| crystal | space group | case | functional | remark | result |
|---|---|---|---|---|---|
| alpha-GaN | - | F–P defect pair (F_i–P_N), M_tot = 0 μ_B at q = +1, M_tot = 1 μ_B at q = 0 | hybrid DFT (HSE06) | one charge is never the lowest (negative U); one vibration describes it poorly; from an extrapolated curve; such barriers missed their lab check, and real ones can be far lower | nonradiative electron capture barrier in the Marcus approximation, charge state +1 before capture 0.03 eV; Marcus activation energy for hole capture by the defect in charge state 0 0.00 eV |
| gas-phase CH3CH2I oxidative addition to Ir(Me-amd)(CO) (product Ir(Me-amd)(C2H5)I(CO)) | - | Me-amd: N,N'-dimethylacetamidinate | ωB97X-D3(BJ) | - | C–I distance in the product (broken bond) 3.54 angstrom; C–I Mayer bond order in the product (broken bond) 0.03; newly formed Ir–C bond distance in the product 2.06 angstrom; product Mayer bond order for the newly created Ir–C bond 1.00; newly formed Ir–I bond distance in the product 2.60 angstrom; product Mayer bond order for the newly created Ir–I bond 0.84 |
| interstitial Ga near the interface of amorphous Al2O3 on amorphous InGaZn4O7 | - | 4.6 Å into the amorphous Al2O3 from interface 2, bonded to 4 O at charge +3, bonded to 1 O at charge +1 | TASK | one site in one model; shallow levels aren't counted; includes a wider rearrangement of the stack; the defect moves or rebonds away from this site; its depth differs with its charge | stable charge q between the valence and conduction band edges of a-InGaZn4O7 3 e |
| H abstraction from adsorbed Ru(acac)2(CO)2, giving Ru(CH3C(O)CHC(CH2)O)(acac)(CO)2* and H*, on ruthenium(10-15) bearing a CH3 precoverage of 4.1 nm⁻² | - | 1.69 nm² cell, acac: acetylacetonate | harmonic transition-state theory on r2SCAN+rVV10//rev-vdW-DF2 | the same calculation in rev-vdW-DF2 missed its lab check on clean surfaces' barriers; any barrier to entering the layer is left out; may be too fast, as any rise to the separated fragments isn't counted | log10 of the reactive sticking probability at 300 °C, assuming no blocking by the layer 0.0 |
| InAl7N8 | Cm | Fe in an interstitial position (Fe_i), ordered alloy, μ(Fe) = -0.11 eV vs. the pure element | r2SCAN with HSE06 band edges | a lower state may be missing; not checked against measurements | formation energy at the VBM for charge state +2 0.40 eV; formation energy at the VBM for charge state +1 2.84 eV; formation energy at the VBM for charge state 0 6.27 eV; formation energy at the VBM for charge state -1 11.06 eV; formation energy at the VBM for charge state -2 16.21 eV; defect formation enthalpy with the Fermi energy at midgap 4.93 eV |
| fluorinated α-Al2O3(0001) with 10.2 F/nm² | - | reaction Al(OiPr)2* + F* → Al vacancy + AlF(OiPr)2(g) at a top Al atom (originally bonded to 3 F and 3 O), after surface restructuring, in a cell of 1.37 nm² | r2SCAN+rVV10 | not checked against measurements; the surface has many rebuilt forms, and lower ones may exist | E_des of the etch product 6.90 eV |
| amorphous Al2O3 capacitor with TaN(001) electrodes and 4.8 excess O atoms per nm² | - | N atom (bonded to 6 Ta at 2.19 to 2.29 Å; 3.1 Å from the defect's centre; 2.3 Å into the electrode from the electrode's outer plane) at an N vacancy (in the electrode's outer plane) in a stack | LAK ΔSCF on r2SCAN geometries | atoms' shifts narrowly missed their lab check; one small model of the interface; the stack has a lower, rebuilt form | N 1s core-electron binding energy (CEBE) from the Fermi level, with one-line calibration to experiment 397.80 eV; N 1s core-electron binding energy (CEBE) minus its mean inside the electrode without the defect -0.31 eV |
| HfZrO4 | Cmmm | Y on Hf's site, in the growth that favours it most, with chemical potentials relative to the elements of -8.3 eV for Y and -9.21 eV for Hf | r2SCAN with HSE06 band edges | the host itself is unstable; the chemical potentials are unsure; not checked against measurements | formation energy at the VBM for charge state +1 2.06 eV |
| sphalerite ZnSe | - | As replacing Se (As_Se), q = -1, n_def = 1 × 10²⁰ cm⁻³, no scattering by free carriers | HSE06 (partly with r2SCAN force constants) + T-matrix and Boltzmann transport | the same calculation in r2SCAN missed its lab check on dopants that give free carriers; the defect's scattering is probably a little low; the change in the bonds probably reaches beyond the atoms calculated | defect contribution to the mean phonon scattering rate at 0.5 THz 0.0016 ns⁻¹; defect contribution to the mean phonon scattering rate at 1 THz 0.063 ns⁻¹; defect contribution to the mean phonon scattering rate at 1.5 THz 1.4 ns⁻¹; defect contribution to the mean phonon scattering rate at 2 THz 16 ns⁻¹; defect contribution to the mean phonon scattering rate at 3 THz 15 ns⁻¹ |
| Si-I | - | F–Te defect pair (F_i–Te_Si), charge 0, spin 1/2, about C3v symmetry, nucleus: F with 1 Si at 1.72 Å, part of the defect, 6.02 Å from the atom with the most spin | r2SCAN on HSE06 geometries | the cell is far too small for this state; sensitive to the k-mesh | net unpaired spin inside the atomic Voronoi polyhedron 0.002 electrons |
| bare β-Si3N4 (0001) surface | - | F atom (bonded to Si of the surface; one of 2 alike) of reacted CHF3 (split into CHF (on N) and 2 × F (on Si)), surface coverage 0.67 nm⁻² | PBEsol ΔSCF on r2SCAN+rVV10 geometries | its lab check passed, but had no case like this; the surface is metastable, as it has a lower form; other products may be lower | binding energy E_b of the fluorine 1s level with respect to the vacuum level of the surface without adsorbates (calibrated to one measured line) 691.37 eV |
| wurtzite AlN | - | Zr–Zr defect pair (Zr_Al–Zr_Al), charge +1, spin 1/2, about Cs symmetry, nucleus: N with 2 Al at 1.85 to 1.87 Å and 2 Zr at 2.06 to 2.07 Å, 2.06 Å from the atom with the most spin | DD-PBE0 on HSE06 geometries | - | ¹⁴N isotropic hyperfine coupling constant -1.38 MHz; dipolar hyperfine coupling T of ¹⁴N (A∥ = A_iso + 2T) 2.56 MHz; C_Q(¹⁴N) 0.87 MHz; net unpaired spin inside the atomic Voronoi polyhedron 0.067 electrons |
| O-site C with added H close to the a-HfO2/a-InGaZnO4 interface | - | in the amorphous InGaZnO4, 3.7 Å away from interface 2 | DFT (r2SCAN) | one site in one model; includes a wider rearrangement of the stack; an unsure charge correction; the passivant doesn't stay bonded at the defect; its depth differs with its charge; not checked against measurements | reaction energy for defect passivation using H2 molecules as source or sink of atoms, Fermi level at the middle of the amorphous InGaZnO4 band gap (exothermic negative) -1.03 eV |
| NiSi | Pnma | Cd replacing Ni (Cd_Ni) | PBEsol on r2SCAN geometries | not checked against measurements | Cd impurity formation energy, referenced to bulk Cd and bulk Ni 3.51 eV |
| HfSiO4 | I4_1/amd | vacancy–Ti defect pair (V_O–Ti_Hf), charge +1, spin 1/2, about Cs symmetry, nucleus: Si with 4 O at 1.62 to 1.63 Å, 3.46 Å from the atom with the most spin | DD-PBE0 on HSE06 geometries | - | net unpaired spin inside the atomic Voronoi polyhedron 0.002 electrons |
| α-cristobalite SiO2(101) surface with 4.9 single silanol groups per nm² | - | band of the antisymmetric deformation of CH3 bonded to Si (6 modes per cell) at the reacting site before the step O-SiMe3* + SiH2Cl2 → O-SiH2Cl* + SiMe3Cl (earlier: SiMe3(NMe2) binds at O-H and loses NMe2 as HNMe2), 1.6 nm² supercell | r2SCAN+rVV10 | such values missed their lab check in r2SCAN+rVV10 | lowest harmonic normal-mode frequency within the band 1434 cm-1; upper end of the band's harmonic frequency range 1465 cm-1; band position in the harmonic approximation with the electric vector perpendicular to the surface 1460 cm-1; harmonic frequency for in-plane polarization 1449 cm-1 |
| reconstructed amorphous InGaZnO4 with OH, plus 5.2 HF per nm² | - | recoil ejection of F from the surface, 1.16 nm² slab at 0 K, F launched at 6.383 eV along the outward normal from 0.69 Å below the top atom, 1 bond to substrate Zn, single run | r2SCAN molecular dynamics | the fragment may still share charge with the slab where its flight was stopped; a learned potential made the glass | displacement of F along the outward surface normal after 56.75 fs 3.56 angstrom; displacement of F along the outward surface normal after 67.25 fs 4.02 angstrom; displacement of F along the outward surface normal after 79.25 fs 4.52 angstrom |
| hexagonal La2O3 | - | N replacing O (N_O), overall spin moment 1 μB when the defect charge is +6, 0 μB when it is +5, metastable arrangement when it is +5 | hybrid DFT (HSE06) | it has rearranged away from the named sites; one charge is never the lowest (negative U); an unsure charge correction; the host also self-traps holes; such energies were too low in their lab check | vertical photoionization energy for hole emission from charge state +6 2.38 eV |
| O substituting for N at the Σ3 (112)[1-10] symmetric tilt grain boundary in rock-salt TiN | - | most stable site, one solute atom per 0.88 nm² | DFT (r2SCAN) | - | minimum O-Ti distance from the solute 2.01 angstrom; minimum O-N distance from the solute 2.43 angstrom; Q_Bader(O solute) -1.35 e; O solute Voronoi volume 10.7 Å3 |
| amorphous ternary oxide containing indium and zinc in a mole ratio of 1 to 1 | - | O atom (bonded to 3 In and 1 Zn; to 2 In and 1 Zn without the defect; 3.22 Å from the defect) at interstitial H (charge -1; as H on metal; nearest metals Zn at 1.7 Å, Zn at 1.8 Å, Zn at 2.8 Å, Zn at 3.1 Å and In at 3.5 Å) | HSE06 on r2SCAN geometries | such values missed their lab check; a learned potential made the glass; usually not the lowest form at this charge | ¹⁷O quadrupole coupling C_Q (eQV_zz/h) 3.11 MHz |
| aqueous cleavage of the Ge-S bond of Ge(OH)3-SGeH3 (a cluster model of sulfur-passivated germanium) by H3PO4 | - | 3 extra explicit H2O, [etchant] = 1 M, associative pathway | PBE0-D3(BJ)/SMD//B3LYP-D4 | this method missed its lab check | Gibbs free energy of the reactant complex relative to the separated reactants at 25 °C 12.2 kJ/mol |
| Nb-doped α-Ga2O3 (space group R-3c), 1.56% Nb on the Ga sublattice, 6.5×10²⁰ cm⁻³ | - | periodic neutral impurities, r2SCAN lattice of the undoped host, spin-orbit coupling neglected | DFT (r2SCAN) | not checked against measurements; dopant states pin the Fermi level, so the carrier count is an estimate | root-mean-square matrix element for electron scattering by dopants, multiplied by the cell volume, at wavevector transfer 0.59 Å⁻¹ and 1.04 eV from the band edge 34 eV Å³ |
| thermal ALD of CuAl2 on Al/Cu-terminated θ-CuAl2(101) from Cu(dmap)2, then AlH(CH3)2 | - | doses: 10 Pa for 2 s then 100 Pa for 10 s, with 5 s purges, dmap: 1-dimethylamino-2-propoxide | a mean-field microkinetic model on r2SCAN+rVV10//rev-vdW-DF2 (worse than guessing on published processes) | this model missed its lab check; the precursor already loosens a ligand as it lands; the model has no sink for the precursor's carbon, so any that stays limits growth; saturation is unsure, as dense layers rebuild the surface; growth, off the film's composition, with solid Al2O3 favoured; the co-reactant alone keeps depositing its own metal | net Al gain per ALD cycle at a substrate temperature of 100 °C 25 atoms/nm²; net Cu gain per ALD cycle at a substrate temperature of 100 °C 2.8 atoms/nm² |
| bixbyite In2O3 | Ia-3 | Hg replacing In (Hg_In), charge 0, spin 1/2, on the In site with 6 O at a mean 2.19 Å, about C2 symmetry, nucleus: In with 6 O at 2.14 to 2.23 Å, 4.35 Å from the atom with the most spin, mean of 2 alike | hybrid DFT (HSE06) | the isotropic part lacks core polarization | smallest-magnitude principal component of the indium-115 hyperfine interaction -29.3 MHz; intermediate-magnitude principal value of the ¹¹⁵In hyperfine tensor -29.7 MHz; A(¹¹⁵In) principal value (largest in magnitude) -30.9 MHz |